Computed values

When CH3O3 (P21/c, No. 14) is calculated with r2SCAN+rVV10, the ⟨q_Bader⟩(C) is 1.76 e, the ⟨q_Bader⟩(H) is 0.65 e and the ⟨q_Bader⟩(O) is -1.24 e.

We ran r²SCAN on K2Tl2PtO6 (C2/m, No. 12) and found that its ⟨q_Bader⟩(K) is 0.86 e, its ⟨q_Bader⟩(Tl) is 1.46 e, its ⟨q_Bader⟩(Pt) is 1.63 e and its ⟨q_Bader⟩(O) is -1.04 e.

When Sm2SiO4Te (Pbcm, No. 57) is calculated with r²SCAN, the ⟨q_Bader⟩(Sm) is 2.13 e, the ⟨q_Bader⟩(Si) is 3.29 e, the ⟨q_Bader⟩(O) is -1.60 e and the ⟨q_Bader⟩(Te) is -1.16 e.

We ran r²SCAN on AgCd2AlO4 (I-42m) and found that its ⟨q_Bader⟩(Ag) is 0.59 e, its ⟨q_Bader⟩(Cd) is 1.24 e, its ⟨q_Bader⟩(Al) is 2.55 e and its ⟨q_Bader⟩(O) is -1.41 e.

When Na2PuSe3 (C2/m, No. 12) is calculated with r2SCAN+rVV10, the ⟨q_Bader⟩(Na) is 0.86 e, the ⟨q_Bader⟩(Pu) is 1.84 e and the ⟨q_Bader⟩(Se) is -1.18 e.

We ran r2SCAN+rVV10 on C20H12N2O4Pb (P-1, No. 2) and found that its ⟨q_Bader⟩(N) is -1.32 e, its ⟨q_Bader⟩(H) is 0.09 e, its ⟨q_Bader⟩(Pb) is 1.41 e, its ⟨q_Bader⟩(C) is 0.26 e and its ⟨q_Bader⟩(O) is -1.26 e.

We ran r2SCAN+U on double perovskite CaFeTi2O6 and found that its ⟨q_Bader⟩(Ca) is 1.59 e, its ⟨q_Bader⟩(Fe) is 1.47 e, its ⟨q_Bader⟩(Ti) is 2.39 e and its ⟨q_Bader⟩(O) is -1.31 e.

When CsHoSnCl6 (P312, No. 149) is calculated with r2SCAN+rVV10, the ⟨q_Bader⟩(Cs) is 0.90 e, the ⟨q_Bader⟩(Ho) is 2.12 e, the ⟨q_Bader⟩(Sn) is 1.37 e and the ⟨q_Bader⟩(Cl) is -0.73 e.

We ran r²SCAN on Sr5Au3 (I4/mcm, No. 140) and found that its ⟨q_Bader⟩(Sr) is 1.20 e and its ⟨q_Bader⟩(Au) is -1.94 e.

We ran r2SCAN+rVV10 on Ba2ScHfSe6 (Fm-3m, No. 225) and found that its ⟨q_Bader⟩(Ba) is 1.55 e, its ⟨q_Bader⟩(Sc) is 1.78 e, its ⟨q_Bader⟩(Hf) is 2.11 e and its ⟨q_Bader⟩(Se) is -1.16 e.

When SrC2 (Immm) is calculated with r²SCAN, the ⟨q_Bader⟩(Sr) is 1.59 e and the ⟨q_Bader⟩(C) is -0.80 e.

When K2Mg2SeS2 (C2/m, No. 12) is calculated with r2SCAN+rVV10, the ⟨q_Bader⟩(K) is 0.81 e, the ⟨q_Bader⟩(Mg) is 1.66 e, the ⟨q_Bader⟩(Se) is -1.60 e and the ⟨q_Bader⟩(S) is -1.67 e.

We ran r²SCAN on HfTiIrPd (F-43m, No. 216) and found that its ⟨q_Bader⟩(Hf) is 1.72 e, its ⟨q_Bader⟩(Ti) is 1.47 e, its ⟨q_Bader⟩(Ir) is -2.09 e and its ⟨q_Bader⟩(Pd) is -1.10 e.

When RbBiSeS (R3m, No. 160) is calculated with r2SCAN+rVV10, the ⟨q_Bader⟩(Rb) is 0.79 e, the ⟨q_Bader⟩(Bi) is 1.29 e, the ⟨q_Bader⟩(Se) is -0.98 e and the ⟨q_Bader⟩(S) is -1.09 e.

When Ag5Ge2Te7 (C2) is calculated with r2SCAN+rVV10, the ⟨q_Bader⟩(Ag) is 0.13 e, the ⟨q_Bader⟩(Ge) is 0.44 e and the ⟨q_Bader⟩(Te) is -0.22 e.

When PbTiO3 (lead titanate) (R-3, No. 148) is calculated with r²SCAN, the ⟨q_Bader⟩(Pb) is 1.34 e, the ⟨q_Bader⟩(Ti) is 2.35 e and the ⟨q_Bader⟩(O) is -1.23 e.

When Hf2Ni2AlBi (I-42d, No. 122) is calculated with r²SCAN, the ⟨q_Bader⟩(Hf) is 1.54 e, the ⟨q_Bader⟩(Ni) is -1.88 e, the ⟨q_Bader⟩(Al) is 1.27 e and the ⟨q_Bader⟩(Bi) is -0.59 e.

We ran r2SCAN+U on weberite-type Ba2U2O7 and found that its ⟨q_Bader⟩(Ba) is 1.61 e, its ⟨q_Bader⟩(U) is 2.83 e and its ⟨q_Bader⟩(O) is -1.27 e.

When ScRh3Sn2 (P-3m1, No. 164) is calculated with r²SCAN, the ⟨q_Bader⟩(Sc) is 1.61 e, the ⟨q_Bader⟩(Rh) is -0.86 e and the ⟨q_Bader⟩(Sn) is 0.48 e.

We ran r²SCAN on NiMn2Se4 (Fd-3m, No. 227) and found that its ⟨q_Bader⟩(Ni) is 0.52 e, its ⟨q_Bader⟩(Mn) is 1.17 e and its ⟨q_Bader⟩(Se) is -0.71 e.

We ran r²SCAN on triple perovskite NaBa3Os2O9 and found that its ⟨q_Bader⟩(Na) is 0.88 e, its ⟨q_Bader⟩(Ba) is 1.63 e, its ⟨q_Bader⟩(Os) is 2.29 e and its ⟨q_Bader⟩(O) is -1.15 e.

We ran r2SCAN+U on LiMoO2 (C2/m, No. 12) and found that its ⟨q_Bader⟩(Li) is 0.91 e, its ⟨q_Bader⟩(Mo) is 1.84 e and its ⟨q_Bader⟩(O) is -1.38 e.

When ScNbMo4 (F-43m) is calculated with r²SCAN, the ⟨q_Bader⟩(Sc) is 1.56 e, the ⟨q_Bader⟩(Nb) is 0.73 e and the ⟨q_Bader⟩(Mo) is -0.57 e.

We ran r2SCAN+rVV10 on SnNbTe2 (P-6m2, No. 187) and found that its ⟨q_Bader⟩(Sn) is 0.24 e, its ⟨q_Bader⟩(Nb) is 1.10 e and its ⟨q_Bader⟩(Te) is -0.67 e.